Computed values

- regular network O atom close to the interface of amorphous SiO2 on amorphous InGaZnO4, 1.5 Å into the amorphous SiO2 from interface 2, total charge +1, reaction: among the atoms of O-H, a step that breaks Ga-O, Zn-O, Zn-O and O-H and forms Ga-O and O-H: DFT (r2SCAN) (remark: one path at one site in one model; a more direct path may be much lower; an end point may not be fully relaxed; more than one step, with one saddle converged; only H's modes are counted, with one too many at the saddle; not checked against measurements) change in forward barrier height due to zero-point energy, for hydrogen 0.010 eV, ZPE correction to the forward barrier (D) 0.007 eV, ΔZPE‡_rev (H) 0.002 eV, ZPVE correction to the reverse reaction barrier with D 0.001 eV, zero-point energy correction to the reaction energy, with hydrogen 0.007 eV, zero-point energy contribution to ΔE of reaction, with deuterium 0.005 eV
- a Si dangling bond (backed by one Ge, one O and one Si) near the interface of HfO2/SiO2 on Si0.5Ge0.5(001) strained to Si, 0.4 Å into the Si0.5Ge0.5 from interface 4, the lower (001) face of Si0.5Ge0.5 against SiO2, total charge +1, reaction: Si-H + H on an anion → bare Si + H2: DFT (r2SCAN) (remark: one path at one site in one model; the reactants have a lower arrangement; only H's modes are counted; the same calculation in HSE06 missed its lab check) change in forward barrier height due to zero-point energy, for hydrogen -0.201 eV, ZPE correction to the forward barrier (D) -0.142 eV, ΔZPE‡_rev (H) -0.053 eV, ZPVE correction to the reverse reaction barrier with D -0.037 eV, zero-point energy correction to the reaction energy, with hydrogen -0.148 eV, zero-point energy contribution to ΔE of reaction, with deuterium -0.105 eV
- •Si≡O3 defect near the interface of SiO2 on Si-strained Si0.75Ge0.25(001), 3.6 Å into the amorphous SiO2 from interface 2, total charge 0, reaction: Si• + HF → Si-F + H: DFT (r2SCAN) (remark: one path at one site in one model; the released atom ends up bonded, not free; only H's modes are counted; not checked against measurements) change in forward barrier height due to zero-point energy, for hydrogen -0.182 eV, ZPE correction to the forward barrier (D) -0.129 eV, ΔZPE‡_rev (H) -0.120 eV, ZPVE correction to the reverse reaction barrier with D -0.085 eV, zero-point energy correction to the reaction energy, with hydrogen -0.062 eV, zero-point energy contribution to ΔE of reaction, with deuterium -0.044 eV
- SiO2 on (001) silicon, Si dangling bond (backed by three Si, a model of the Pb1 centre) near the interface, 0.6 Å into the Si from interface 2, total charge 0, reaction: Si-H + HF → Si-F + H2: DFT (r2SCAN) (remark: one path at one site in one model; the products have a lower arrangement; only H's modes are counted; not checked against measurements) change in forward barrier height due to zero-point energy, for hydrogen -0.123 eV, ZPE correction to the forward barrier (D) -0.087 eV, ΔZPE‡_rev (H) 0.011 eV, ZPVE correction to the reverse reaction barrier with D 0.008 eV, zero-point energy correction to the reaction energy, with hydrogen -0.134 eV, zero-point energy contribution to ΔE of reaction, with deuterium -0.095 eV
- a Si dangling bond (backed by three N) near the interface of Si3N4 on the polar faces of Al0.25Ga0.75N, 5.1 Å into the amorphous Si3N4 from interface 2, the N face, (000-1), of Al0.25Ga0.75N against Si3N4, total charge 0, reaction: Si-H + HF → Si-F + H2: DFT (r2SCAN) (remark: one path at one site in one model; only H's modes are counted; not checked against measurements) change in forward barrier height due to zero-point energy, for hydrogen -0.127 eV, ZPE correction to the forward barrier (D) -0.090 eV, ΔZPE‡_rev (H) -0.093 eV, ZPVE correction to the reverse reaction barrier with D -0.066 eV, zero-point energy correction to the reaction energy, with hydrogen -0.034 eV, zero-point energy contribution to ΔE of reaction, with deuterium -0.024 eV
- threefold-coordinated N with a dangling bond (bonded to three Ga) near Si3N4/GaN interfaces on polar GaN faces, 0.9 Å into the GaN from interface 2, the N face, (000-1), of GaN against Si3N4, total charge +1, reaction: N-H + H on an anion → bare N + H2: DFT (r2SCAN) (remark: one path at one site in one model; an end point may not be fully relaxed; the end is hardly a minimum; more than one step, with one saddle converged; the path dips below its start; only H's modes are counted; not checked against measurements) change in forward barrier height due to zero-point energy, for hydrogen -0.243 eV, ZPE correction to the forward barrier (D) -0.172 eV, ΔZPE‡_rev (H) -0.018 eV, ZPVE correction to the reverse reaction barrier with D -0.013 eV, zero-point energy correction to the reaction energy, with hydrogen -0.225 eV, zero-point energy contribution to ΔE of reaction, with deuterium -0.159 eV
- regular network O atom close to the interface of amorphous HfO2 on amorphous InGaZn4O7, 0.1 Å into the amorphous InGaZn4O7 from interface 2, total charge +1, reaction: O-H → H on another O, sought towards the channel's middle: DFT (r2SCAN) (remark: one path at one site in one model; only H's modes are counted, with one too many at the saddle; not checked against measurements) change in forward barrier height due to zero-point energy, for hydrogen -0.087 eV, ZPE correction to the forward barrier (D) -0.062 eV, ΔZPE‡_rev (H) -0.114 eV, ZPVE correction to the reverse reaction barrier with D -0.081 eV, zero-point energy correction to the reaction energy, with hydrogen 0.027 eV, zero-point energy contribution to ΔE of reaction, with deuterium 0.019 eV
- V_O near the a-HfO2/a-InGa3Zn2O8 interface, 1.4 Å into the amorphous InGa3Zn2O8 from interface 1, total charge +2, reaction: H in the O vacancy + H on a nearby anion → the vacancy + H2: DFT (r2SCAN) (remark: one path at one site in one model; only H's modes are counted; not checked against measurements) change in forward barrier height due to zero-point energy, for hydrogen -0.134 eV, ZPE correction to the forward barrier (D) -0.095 eV, ΔZPE‡_rev (H) -0.055 eV, ZPVE correction to the reverse reaction barrier with D -0.039 eV, zero-point energy correction to the reaction energy, with hydrogen -0.078 eV, zero-point energy contribution to ΔE of reaction, with deuterium -0.055 eV
- Ge dangling bond with two Ge and one Si back-bond near the SiO2/Si0.25Ge0.75(001) interface, the Si0.25Ge0.75 relaxed, 0.5 Å into the Si0.25Ge0.75 from interface 2, total charge 0, reaction: Ge• + H2 → Ge-H + H: DFT (r2SCAN) (remark: one path at one site in one model; the released atom ends up bonded, not free; more than one step, with one saddle converged; only H's modes are counted; the same calculation in HSE06 missed its lab check) change in forward barrier height due to zero-point energy, for hydrogen -0.092 eV, ZPE correction to the forward barrier (D) -0.065 eV, ΔZPE‡_rev (H) -0.192 eV, ZPVE correction to the reverse reaction barrier with D -0.136 eV, zero-point energy correction to the reaction energy, with hydrogen 0.100 eV, zero-point energy contribution to ΔE of reaction, with deuterium 0.070 eV
- an O vacancy near the interface of amorphous Al2O3 on amorphous In3GaZn2O8, 1.7 Å into the amorphous In3GaZn2O8 from interface 2, total charge 0, reaction: the O vacancy + H2 → 2 H on its cations: DFT (r2SCAN) (remark: one path at one site in one model; an end point may not be fully relaxed; only H's modes are counted; not checked against measurements) change in forward barrier height due to zero-point energy, for hydrogen -0.107 eV, ZPE correction to the forward barrier (D) -0.075 eV, ΔZPE‡_rev (H) -0.102 eV, ZPVE correction to the reverse reaction barrier with D -0.072 eV, zero-point energy correction to the reaction energy, with hydrogen -0.005 eV, zero-point energy contribution to ΔE of reaction, with deuterium -0.003 eV
- a Ga dangling bond (backed by two As and one O) near the interface of Al2O3 on Ga-terminated GaAs(001), 0.5 Å into the GaAs from interface 2, the lower cation-terminated (001) face of GaAs against Al2O3, total charge 0, reaction: among the atoms of Ga• + HCl, a step that breaks Ga-As, O-Al, O-Al and O-H and forms Ga-H, Al-O and O-Al: DFT (r2SCAN) (remark: one path at one site in one model; a more direct path may be much lower; an end point may not be fully relaxed; may include a change elsewhere in the stack; more than one step, with one saddle converged; the path dips below its end; only H's modes are counted; not checked against measurements) change in forward barrier height due to zero-point energy, for hydrogen -0.118 eV, ZPE correction to the forward barrier (D) -0.084 eV, ΔZPE‡_rev (H) 0.030 eV, ZPVE correction to the reverse reaction barrier with D 0.021 eV, zero-point energy correction to the reaction energy, with hydrogen -0.149 eV, zero-point energy contribution to ΔE of reaction, with deuterium -0.105 eV
- V_O near the a-Al2O3/a-InGaZnO4 interface, 5.1 Å into the amorphous Al2O3 from interface 2, total charge 0, reaction: the O vacancy + H2 → 2 H on its cations: DFT (r2SCAN) (remark: one path at one site in one model; only H's modes are counted; not checked against measurements) change in forward barrier height due to zero-point energy, for hydrogen -0.066 eV, ZPE correction to the forward barrier (D) -0.046 eV, ΔZPE‡_rev (H) -0.083 eV, ZPVE correction to the reverse reaction barrier with D -0.059 eV, zero-point energy correction to the reaction energy, with hydrogen 0.018 eV, zero-point energy contribution to ΔE of reaction, with deuterium 0.013 eV